gas-phase ligand exchange Ta((CH3)3CN)(N(CH3)2)3 + SiH2Cl2 → Ta((CH3)3CN)(N(CH3)2)2Cl + SiH2ClN(CH3)2 by transition-state theory with Eckart tunneling on ωB97M-V//ωB97X-D3(BJ) (remark: not checked against measurements; overstated, as the saddle lies below the reactants) => log10 of the rate constant in cm³ molecule⁻¹ s⁻¹ (100 °C, high-pressure limit) -16.3, log10 of the rate constant in cm³ molecule⁻¹ s⁻¹ (200 °C, high-pressure limit) -16.4, log10 of the rate constant in cm³ molecule⁻¹ s⁻¹ (300 °C, high-pressure limit) -16.4, log10 of the rate constant in cm³ molecule⁻¹ s⁻¹ (400 °C, high-pressure limit) -16.4
an N dangling bond (backed by two Si) with O in place of the N near the interface of nitrided SiO2 on Si(110), 0.2 Å into the Si from interface 2 by HSE06 (remark: one site in one model; shallow levels aren't counted) => stable charge across the gap of Si 0.00 e
[Ta(C4H3O5)(OH)3]⁻ dissolved in water, distorted octahedral, singlet, ligand bound by 1 alcohol O and 2 carboxyl O; ligand, in any protonation state: L-malate by B3LYP-D4/C-PCM with no outer waters => O-H bond length of the most positive H 0.969 Å, zero-point energy 298.8 kJ/mol, coordination number of Ta 6
hydroxylated α-Al2O3 (0001) with a bridging OH density of 15.3 nm⁻², reaction O-H* + Cu(hfac)(vtms) → O-Cu(vtms)* + Hhfac (first ligand exchange; vtms = vinyltrimethylsilane), simulation cell of area 1.37 nm² by RPBE//r²SCAN+rVV10 (remark: not checked against measurements) => adsorption energy before reaction (negative if bound) 0.73 eV, reaction energy (from the separated reactants to the separated products) 1.29 eV, reaction energy (from the separated reactants to the separated products, at the best site found) 1.15 eV, reaction energy (from the separated reactants to the adsorbed products, before desorption) 1.95 eV, desorption energy of the gaseous product -0.66 eV
amorphous 2:3:1 indium-gallium-zinc oxide, Zn atom (bonded to 4 O; 3.79 Å from the defect) at an O vacancy with one H 4.2 Å away (charge -1; as H on metal; the missing O was bonded to 2 In and 2 Ga; the metals nearest to the vacant site are In at 1.6 Å, Zn at 1.8 Å, Ga at 1.9 Å, Ga at 3.1 Å and Ga at 3.6 Å) by r2SCAN (remark: such values missed their lab check; a learned potential made the glass; it may ionize in a larger cell; metals trap two of the electrons, and in HSE06 such forms are almost never as stable as charge +1; the sign means little, as η is near 1) => quadrupole coupling C_Q of ⁶⁷Zn -13.2 MHz, field-gradient asymmetry η 0.92
gaseous AlCl2(SH), name: dichloro(sulfanyl)aluminium by binary-encounter-Bethe (BEB) theory on Hartree-Fock orbitals with an ωB97M-V threshold (remark: this method missed its lab check) => peak total electron-impact ionization cross section 12.2 Å²
the reaction Si2H6* → 2 SiH3* on Si-terminated TaSi2(10-12) precovered with 6.5 I per nm², 1.53 nm² cell by harmonic transition-state theory on optB88-vdW//rev-vdW-DF2 (remark: the same calculation in rev-vdW-DF2 missed its lab check on clean surfaces' barriers; the surface itself rearranges; an adsorbed state may be short-lived; the layer rearranges into a higher form than its reference, and a lower one may exist; the search may have missed a lower arrangement of the layer; no saddle, and the path may rise further) => log10 of the forward rate constant in s⁻¹ (200 °C) -10.4, log10 of the forward rate constant in s⁻¹ (300 °C) -7.0, log10 of the forward rate constant in s⁻¹ (400 °C) -4.6
solid Pt(C10H5F7NO)2 (C10H5F7NO has SMILES [O-]C(=Cc1ccccn1)C(F)(F)C(F)(F)C(F)(F)F), molecular crystal, space group P21/c, 2 formula units per primitive cell, hypothetical packing copied from the Pd analogue by rev-vdW-DF2 (remark: this method missed its lab check on differences between like compounds; melting and decomposition are ignored; this method overstates metal-organics' vapor pressures, on average over tenfold; a very soft mode may overstate the entropy and pressure; this functional's sublimation energies depend on the pseudopotentials) => log10 of the vapor pressure in Pa (25 °C) -9.3, log10 of the vapor pressure in Pa (175 °C) -0.1, log10 of the vapor pressure in Pa (225 °C) 1.8, log10 of the vapor pressure in Pa (275 °C) 3.3, sublimation temperature at a vapor pressure of 1 Torr 509 K
a shorted capacitor of tetragonal (P42/nmc) Hf0.5Zr0.5O2 (100) between Ir(110) electrodes, 8 cation planes thick, ordered alloy, clamped to the polar phase's lattice, pseudocubic indices, fourfold axis in the plane along the polar phase's long axis, fcc Ir strained to fit the film, abrupt single-domain model by r²SCAN+rVV10 (remark: not checked against measurements) => energy relative to the same capacitor with a polar film 58 meV per formula unit, part of the energy relative to the polar capacitor that comes from the two interfaces and the field -0.05 J/m²
Ga in place of one Ru atom 4.4 Å below the Ru(10-11) surface by r²SCAN+rVV10 on rescaled rev-vdW-DF2 geometries (remark: the same calculation in rev-vdW-DF2 missed its lab check on pure metals) => substitution energy (Ga taken from gaseous GaH3 minus 3/2 H2, Ru returned to solid Ru) -1.68 eV
HfO2 (Pca2_1), pair made of substitutional nitrogen on the oxygen site and substitutional titanium on the hafnium site, charge 0, spin 1/2, on the O site with 3 Hf at a mean 2.10 Å, about C1 symmetry, nucleus: Hf with 6 O at 2.03 to 2.24 Å and 1 N at 2.26 Å, 2.26 Å from the atom with the most spin by PBEsol on HSE06 geometries (remark: hardly checked against measurements for such a metal; this charge is never the stable one; the electron may be partly the host's own; the isotropic part lacks core polarization) => isotropic ¹⁷⁷Hf hyperfine coupling a -13.0 MHz, axial ¹⁷⁷Hf hyperfine coupling b (A∥ = a + 2b) -0.26 MHz
oxidation of the Ge–Si bond in SiGe (modeled by the cluster Ge(SiH3)2(OH)-SiH3) by H2O2 combined with HCl in aqueous solution, stepwise oxidation by 1 molar preassociated etchant with 3 added explicit waters by ωB97M-V/C-PCM//B3LYP-D4 (remark: this method missed its lab check) => Gibbs energy of the reactant complex relative to the separated reactants (25 °C) 9.3 kJ/mol, Gibbs energy of the first transition state relative to the separated reactants (Si-O forms and H transfer, 25 °C) 77.3 kJ/mol, Gibbs energy of the first intermediate relative to the separated reactants (with the bond whole, 25 °C) 54.6 kJ/mol, Gibbs energy of the second transition state relative to the separated reactants (Ge-Si breaks, 25 °C) 80.7 kJ/mol, Gibbs energy of the second intermediate relative to the separated reactants (with the bond broken and nothing in its place, 25 °C) 41.5 kJ/mol, Gibbs energy of the third transition state relative to the separated reactants (Ge-O forms, O-O breaks and 2 H transfers, 25 °C) 79.8 kJ/mol